Calculated properties

At the HSEsol+SOC level, NbW₂C₂Si (space group Cm, monoclinic) shows a calculated band gap Eg of 0.0 eV. According to MS-PBEl, Ti₃Sb (space group Cmcm, orthorhombic) has a DOS within ~0.2 eV of EF of 1.071 states/eV per atom. According to r2SCAN+rVV10, TiTaCd2 (space group P4/mmm) has an average volume per atom of 18 Å³/atom. At the EAM (force field) level, hcp Ag (space group P6₃/mmc, hexagonal) ((112̄0) plane strained biaxially by +1%) shows a strain-induced change in total energy of 1.570 meV atom⁻¹ and a mean biaxial stress (tension positive) of 1.499 GPa. At the MACE-MPA-0 (machine-learned potential) level, GaInLi₂O₄ (space group I4̄, tetragonal) shows a lowest optical phonon frequency at Γ (imaginary shown as negative) of 159.7 cm-1. At the r2SCAN meta-GGA level, Ca2OPo (space group P4/nmm) shows a density of 5.305 g cm⁻³, an average nearest-neighbour interatomic distance of 2.519 angstrom, a unit-cell edge length a of 4.562 angstrom, a unit-cell parameter c of 9.177 angstrom and an average distance from the Ca site to its first coordination shell of 2.352 angstrom. According to DFT (PBEsol), La₂Ag (space group P4/mmm, tetragonal) has a bulk modulus of 38 GPa. According to PET-OMAD-S (machine-learned potential), Pb₂K₂S₃ (space group C2/m, monoclinic) (remark: without LO-TO splitting) has a highest-frequency Γ mode without LO–TO splitting of 249 cm-1. At the optB86b-vdW level, TiSe (space group Pnma, orthorhombic) shows a DOS within ~0.4 eV of EF of 0.641 states/eV per atom. According to HSE06 hybrid DFT, HgAg₂SiS₂Se₂ (space group C2, monoclinic) has a calculated lowest direct bandgap of 1.373 eV. At the HSE06 hybrid DFT level, Hf₂CB (space group I4₁/amd, tetragonal) (in the unit cell of Hf₂CN) shows a DOS within ~0.2 eV of EF of 0.255 states/eV per atom. According to PET-OMat-S (machine-learned potential), NiNb₂ (space group I4/mcm, tetragonal) has an E_form of -0.2 eV per atom.